Computed values

compound, case, theory, remark, ΔE_mix vs. isostructural 2D W₂SeTe₃ and 2D Mo₂SeTe₃ [meV atom⁻¹]
ordered Mo₀.₂₅W₀.₇₅Se₀.₅Te₁.₅, isolated sheet, MACE-MPA-0 (machine-learned potential), -, 6.073
ordered Mo₀.₇₅W₀.₂₅Se₀.₅Te₁.₅, isolated sheet, DFT-r2SCAN, doubtful: it includes the strain energy of another functional's geometry, -0.277